DFT results

## InGaZnO4 (amorphous, quench rate = 3 K/ps), O atom (neighbours Ga at 1.81 Å (which has 4 O), Ga at 1.82 Å (4 O), Zn at 2.01 Å (5 O)), non-defective cell, melt-quench realization 6, spectrum broadened by 1 eV, photon energies calibrated using the experimental ZnO peak
LAK with a full core hole on r2SCAN geometries results
remark: such values missed their lab check; a learned potential made the glass
X-ray absorption onset E_onset at the O K edge (0.25 Mb criterion): 532.52 eV
intensity-weighted mean energy of the O K-edge absorption (528–548 eV): 538.95 eV
energy of the 1st of 2 peaks in the oxygen K-edge X-ray absorption spectrum: 535.4 eV
hν at the 2nd of 2 O K-edge absorption maxima: 543.5 eV

## hydroxylated α-Al2O3(0001), with 15.3 bridging OH per nm², In atom (bonded to 6 O, and to O of the surface) of intact adsorbed In(acac)3, coverage 0.73 per nm²
r2SCAN ΔSCF on r2SCAN+rVV10 geometries results
remark: its lab check passed, but had no case like this; its calibration, in a metal, may not carry over
BE(In 3d5/2) relative to E_vac of the surface prior to adsorption (single-line experimental calibration): 449.52 eV

## SiH3SiH2_ad → SiH3_ad + SiH2_ad on Cl-precovered Mo3Si(110) (Si-term., 4.4 Cl_ad/nm²), lateral cell area: 1.35 nm²
optB88-vdW//rev-vdW-DF2 results
remark: the same calculation in rev-vdW-DF2 missed its lab check on clean surfaces' barriers; the layer rearranges into a higher form than its reference, and a lower one may exist; an adsorbate has partly split; an adsorbed state may be short-lived
activation barrier relative to the adsorbed reactant: 0.31 eV

## In-Zn-O in the amorphous phase (In:Zn at. ratio 5:1), O atom (neighbours In at 2.11 Å (which has 5 O), In at 2.23 Å (5 O), In at 2.30 Å (6 O), In at 2.31 Å (6 O); 2.41 Å from the defect) at interstitial H (charge -1; as H on metal; nearest metals In at 1.9 Å, In at 2.0 Å, In at 2.8 Å, Zn at 3.0 Å and In at 3.2 Å)
r2SCAN ΔSCF results
remark: not checked against measurements; a learned potential made the glass; usually not the lowest form at this charge; includes a lasting rearrangement of the glass; without the cell's charged background, about 0.2 eV higher per unit of positive charge
O 1s binding energy relative to the average for oxygen in the defect-free film: -0.26 eV

## zinc-blende Si0.5Ge0.5, tungsten dopant on a silicon site, an ordered alloy, charge 0, spin 1, about Td symmetry, nucleus: W with 4 Ge at 2.48 to 2.49 Å, part of the defect and with the most spin
HSE06 results
remark: transition-metal guests' couplings missed their lab check; much of the isotropic part may be the PAW potential's error; the PAW potential made test molecules' isotropic parts too large; the orbital term is left out, and may be large; the isotropic part lacks core polarization; in a test radical the isotropic part was over 25% off the all-electron value
¹⁸³W hyperfine tensor principal value of smallest magnitude: -44.7 MHz
principal ¹⁸³W hyperfine coupling constant (second largest in magnitude): -44.7 MHz
largest-magnitude principal value of the ¹⁸³W hyperfine tensor: -44.7 MHz

## beta-Si3N4 (P63/m), Mg on Si's site next to Ti on Si's site, net spin 0 μB at charge -2 and 1 μB at charge -3
r2SCAN results
remark: the pair isn't bound at some charges; such barriers missed their lab check, and real ones can be far lower
classical barrier for electron capture at charge state -2 (configuration-coordinate diagram): 0.01 eV
activation barrier for capture of an electron at charge -2, Marcus model: 0.01 eV

## H-elimination step cyclo[C(CHC)CHCHCHCH]* → cyclo[C(CC)CHCHCHCH]* + H* on a RuAl(110) slab with Al/Ru termination
r2SCAN+rVV10//rev-vdW-DF2 results
remark: the same calculation in rev-vdW-DF2 missed its lab check; the slab's lower magnetic state isn't used
activation barrier relative to the adsorbed reactant: 0.71 eV

## 3-atom Sb cluster on Si(100)-(2×1):H with one H on each dimer atom, not reacted with the substrate
r2SCAN+rVV10 results
remark: this method missed its lab check; rests on an intact structure that is metastable against reacting with the surface; the flat form isn't level
relative energy of the upright or heaped isomer with respect to the flat-lying isomer: -0.06 eV

## monoclinic Al7BN8 (Cm), sodium dopant on an aluminum site, alloy with ordered site occupancy, 4b crystallographic site with 4 adjacent nitrogen atoms, 1.90 Å away on average
DD-RSH-CAM results
remark: this charge state isn't settled
r_min(Na–N), charge state q = -1: 2.16 angstrom
Na dopant offset from the lattice site at q = -1: 0.11 angstrom
r_min(Na–N), charge state q = -2: 2.13 angstrom
Na dopant offset from the lattice site at q = -2: 0.10 angstrom

## reaction HiPr-amd* → iPr-amd* + H* on Al-terminated NiAl(100), HiPr-amd: N,N'-diisopropylacetamidine, iPr-amd: N,N'-diisopropylacetamidinate
optB88-vdW//rev-vdW-DF2 results
remark: not checked against measurements
ΔE_rxn (species adsorbed separately): -0.56 eV

## single quintuple layer of Ga2SeTe2 in the α-In2Se3 type with Se-Ga-Te-Ga-Te atomic sheets from the bottom, AbCaB phase, octahedral–octahedral, middle anion central, in-plane lattice held at the polar value, zero at the polar form with the fourfold cation beneath
r2SCAN results
remark: not checked against measurements; rough, as the gap is nearly or fully closed; the gap closes away from the polar form, so it's sensitive to the k-mesh; the polar form is unstable
energy measured from that of the polar configuration: 368.42 meV per 5-atom cell

## 4H-SiC (P63mc), Si on C's site next to vanadium (V, which isn't a vacancy) on Si's site, 4H polytype, charge -1, spin 1, on the quasi-cubic site of C and the quasi-cubic site of Si, about C3v symmetry, nucleus: C with 4 Si at 1.87 to 1.89 Å, 3.99 Å from the atom with the most spin, mean of 6 alike
PBEsol on HSE06 geometries results
isotropic ¹³C hyperfine coupling constant: 6.91 MHz
dipolar ¹³C hyperfine coupling constant T (A∥ = a_iso + 2T): 0.56 MHz
atomic spin population (Voronoi partitioning): 0.011 electrons

## a-In–Ga–Zn–O with cation ratio In:Ga:Zn = 4:1:1, O atom (neighbours Ga at 1.85 Å (which has 5 O), In at 2.17 Å (6 O), In at 2.23 Å (7 O), Zn at 2.46 Å (5 O); 2.44 Å from the defect) at interstitial H (charge -1; as H on metal; nearest metals Zn at 1.6 Å, In at 1.9 Å, Ga at 2.8 Å, In at 2.9 Å and Ga at 3.0 Å)
HSE06 ΔSCF on r2SCAN geometries results
remark: not checked against measurements; a learned potential made the glass; usually not the lowest form at this charge; includes a lasting rearrangement of the glass; without the cell's charged background, about 0.2 eV higher per unit of positive charge
O 1s binding energy relative to the average for oxygen in the defect-free film: -0.92 eV

## Ga-Zn-O in the amorphous phase (Ga:Zn at. ratio 1:1), O atom (bonded to 2 Ga and 1 Zn; 2.73 Å from the defect) at interstitial H (charge +1; as a hydroxyl; nearest metals Zn at 2.4 Å, Ga at 2.4 Å, Zn at 2.4 Å, Ga at 2.6 Å and Zn at 3.0 Å)
HSE06 on r2SCAN geometries results
remark: such values missed their lab check; a learned potential made the glass; the sign means little, as η is near 1
¹⁷O NMR quadrupolar coupling parameter C_Q: 5.12 MHz

## SiO2 on the polar faces of 4H-SiC, Si dangling bond (backed by three C) with Sb in place of the Si (charge 0; 0.3 Å into the 4H-SiC from the interface at the Si face (0001) of 4H-SiC; nearest its centre are Sb at 0.0 Å, C at 2.1 Å and C at 2.2 Å) in a stack
PBEsol on HSE06 geometries results
remark: atoms' shifts narrowly missed their lab check; one small model of the interface
initial-state shift in the 1s binding energy of one carbon atom caused by the defect centered 2.1 Å away: 0.07 eV
initial-state contribution to the defect-induced C 1s binding-energy shift ΔE_B, averaged over 2 atoms at a distance of 2.2 Å from the defect center: 0.08 eV
initial-state contribution to the defect-induced O 1s binding-energy shift ΔE_B, averaged over 3 atoms at a distance of 3.0 Å from the defect center: 0.10 eV
initial-state contribution to the defect-induced Si 2p binding-energy shift ΔE_B, averaged over 4 atoms at a distance of 3.1 Å from the defect center: -0.04 eV
initial-state shift in the 1s binding energy of one oxygen atom caused by the defect centered 3.3 Å away: 0.04 eV
initial-state contribution to the defect-induced Si 2p binding-energy shift ΔE_B, averaged over 2 atoms at a distance of 3.3 Å from the defect center: -0.08 eV

## ordered Hf0.5Zr0.5O2 (Pc), nitrogen interstitial, net spin moment: 1 μB for charge +4, 0 μB for charge +3, metastable defect configuration for charge +4
HISS results
remark: one charge is never the lowest (negative U); such values missed their lab check
E_em for electron capture at q = +4 (vertical, if radiative): 4.38 eV